{"compound": "ZnLa2MnO6", "space_group": "R-3", "method": "HSE06", "net magnetic moment μ [Bohr magnetons per atom]": 0.30}
{"compound": "orthorhombic Ni2AgCu5", "space_group": "Pmm2", "system": "-1% uniaxial strain parallel to [100]", "method": "r2SCAN", "a [angstrom]": 2.573, "cell parameter along the b axis [angstrom]": 3.516, "c-axis lattice parameter [angstrom]": 10.48, "density [g/cm3]": 9.505, "average nearest-neighbor distance ⟨d_NN⟩ [angstrom]": 2.493, "shortest Ag nearest-neighbour distance [angstrom]": 2.573}
{"compound": "rhombohedral CuLuTe2", "space_group": "R-3m", "method": "vdW-DF-cx", "remark": "doubtful: the gap is so narrow that the bands may be inverted", "effective mass of electrons [mₑ]": 0.22}
{"compound": "tetragonal CaGeTe2", "space_group": "P4/mmm", "method": "vdW-DF-cx", "remark": "doubtful: the differences between the cells may be largely numerical noise or rounding", "Hill-averaged shear modulus G_H [GPa]": 25.05, "aggregate Young's modulus Y (VRH) [GPa]": 63.53, "C11 [GPa]": 94.76, "C12 [GPa]": 53.87, "C13 [GPa]": 4.60, "C33 [GPa]": 101.1}
{"compound": "tetragonal HfSi5N8", "space_group": "I-4", "method": "PBEsol", "mean atomic volume [Å3/atom]": 10.6}
{"compound": "trigonal HfTaSnTe6", "space_group": "P3m1", "system": "+2% uniaxial strain parallel to [11-20]", "method": "HSE06+D3(BJ)", "calculated energy gap [eV]": 0.00}
{"compound": "rhombohedral CsRuO3", "space_group": "R-3m", "method": "SevenNet-l3i5 (machine-learned potential)", "Hill-averaged shear modulus G_H [GPa]": 13.07, "aggregate Young's modulus Y (VRH) [GPa]": 34.69, "isotropic Poisson ratio (VRH)": 0.327, "v_L (polycrystal) [km s⁻¹]": 3.077, "isotropic aggregate V_S [km s⁻¹]": 1.561, "Debye temperature from elastic constants [K]": 200.8}
{"compound": "tetragonal CaAgZnSi2", "space_group": "I-4m2", "method": "PBEsol", "C33 [GPa]": 172.9, "C44 [GPa]": 57.50, "isotropic Poisson ratio (VRH)": 0.256, "v_L (polycrystal) [km s⁻¹]": 5.486, "isotropic aggregate V_S [km s⁻¹]": 3.142, "Debye temperature from elastic constants [K]": 397.0}